Computed values

Calculations on Sr₂Au₄InSi₃ (space group P-4m2, tetragonal) with r2SCAN yield an a of 4.390 Å and a c-axis lattice parameter of 10.91 Å.

Calculations on a substitutional Ni impurity at the Pd site (Ni_{Pd}) (site 2 of 3) in Y₂Pd₄CuGa₃ (space group C222, orthorhombic) (1 in 12) with r2SCAN yield a ΔE_sub of 0.75 eV.

With TM, we obtain for the (100) surface of TeO2 (space group Fdd2) (9.7 Å film) (remark: doubtful: it includes the strain energy of another functional's geometry) a surface energy per unit area of 0.79 J m⁻².

Calculations on a neutral Ge vacancy defect (Vac_{Ge}) (site 3 of 3) in Rh₅Ge₇ (space group I4mm, tetragonal) (36-atom cell, Ge-rich) with PBEsol yield an E_f of 2.20 eV.

With vdW-DF-cx, we obtain for the (010) surface of TiAl5 (space group C2/m) (12.8 Å film) (remark: doubtful: it includes the strain energy of another functional's geometry) a surface energy per unit area of 1.10 J m⁻².

Calculations on a (010) slab of Y₂PdAuAl₄ (space group Amm2, orthorhombic) (8.7 Å film) with SCAN+rVV10 yield a work function of 4.15 eV.

Calculations on Pd5Zn (space group P-62m) with PBEsol yield a C33 of 281.1 GPa, a C44 of 43.30 GPa, a ν_VRH of 0.374, an aggregate compressional wave velocity V_P of 4.744 km s⁻¹, an isotropic aggregate V_S of 2.125 km s⁻¹ and a Debye characteristic temperature from elastic data of 293.5 K.

With HSE06, we obtain for a substitutional P impurity at the O site (P_{O}) (3-fold site) in M-type gadolinium orthotantalate (space group C2/c, monoclinic) (1 in 16) a calculated widest band gap in the vicinity of the Fermi level of 1.440 eV, a calculated gap between the highest occupied and lowest unoccupied levels of 1.438 eV, a net spin magnetisation per cell of 29 Bohr magnetons and a highest spin moment of any atom of 6.954 Bohr magnetons.

Calculations on Y₂CBrCl (space group P1, triclinic) with HSE06+D3 yield a D_calc of 4.388 g/cm³, a mean NN distance of 2.634 Å, an a of 6.433 Å, a cell length b of 6.434 Å, a c-axis lattice parameter of 9.888 Å and an average distance d_avg from Br to the 3 nearest atoms of 2.889 Å.

Calculations on Mn substituting for Ge in HfGeO4 (space group I41/a) (1 in 4) with WC yield a net spin magnetisation per cell of 3 Bohr magnetons and a highest spin moment of any atom of 2.624 Bohr magnetons.

With EAM (force field), we obtain for CoAg₂Cu₂ (space group I4/mmm, tetragonal) an incompressibility of 119 GPa.

Calculations on a (110) slab of Ti₄Mo (space group I4/m, tetragonal) (10.1 Å film) with HSEsol yield a work function of 3.49 eV.

Calculations on a neutral Ni antisite on the Zr site (Ni_{Zr}) in ZrNi₅As (space group P4/mmm, tetragonal) (28-atom cell, from the pure elements) with HSE06 (remark: doubtful: it includes the strain energy of another functional's geometry) yield an E_f of 1.85 eV.

With PBEsol, we obtain for a (010) film of IrCo (about 8 Å thick ({0001} on the underlying hexagonal axes), with Ru for the outermost Co) a spin polarization near the Fermi level of -1.66 %.

Calculations on a neutral Te vacancy defect (Vac_{Te}) in UBiTe (space group P4/nmm, tetragonal) (24-atom cell) with r2SCAN yield a density of states within about 0.4 eV of the Fermi energy of 0.847 states/eV per atom, a spin polarization near the Fermi level of 70.72 %, a net spin magnetisation per cell of 23.73 Bohr magnetons and a highest spin moment of any atom of 2.805 Bohr magnetons.

Experiment gives undoped ZnGeAs2 (I-42d) a band gap of 1.15 eV. Calculations on a substitutional Se impurity at the Zn site (Se_{Zn}) in chalcopyrite zinc germanium diarsenide (1 in 16) with DD-RSH-CAM yield a calculated widest band gap in the vicinity of the Fermi level of 0.888 eV and a calculated gap between the highest occupied and lowest unoccupied levels of 0.888 eV.

Calculations on a (110) slab of TiTaMoCo (space group F-43m, cubic) (4.3 Å film) with N12 (remark: doubtful: it includes the strain energy of another functional's geometry) yield a surface energy per unit area of 2.55 J m⁻².

With MS-PBEl, we obtain for Ca₂AgCu₄As₃ (space group P-4m2, tetragonal) a density of states within about 0.4 eV of the Fermi energy of 0.292 states/eV per atom.

With HSE06, we obtain for the (001) surface of ScAu8Ga2 (space group C2/m) (19.4 Å film) a work function of 4.32 eV.

With PBEsol, we obtain for a (10-10) slab of In₂GaAs₂Sb (space group P-3m1, trigonal) (13.6 Å film) a surface energy per unit area of 0.66 J m⁻².

With PBEsol, we obtain for GdCoPbSi₂ (space group Fmm2, orthorhombic) an incompressibility of 103 GPa.

With LDA, we obtain for a Bi substitutional (Bi_{In}) in In (indium metal) (space group I4/mmm, tetragonal) (1 in 32) a density of states within about 0.4 eV of the Fermi energy of 0.423 states/eV per atom.

Calculations on the (110) surface of Ag2CdGeSe2Te2 (space group Fmm2) (15.3 Å film) with HISS+SOC yield an electron affinity χ of 4.03 eV.

With r²SCAN+rVV10, we obtain for a substitutional Pb impurity at the In site (Pb_{In}) (site 5 of 6) in ordered InP₀.₆₂₅As₀.₃₇₅ (space group Cm, monoclinic) (1 in 16) (remark: doubtful) a ΔE_sub of 1.52 eV.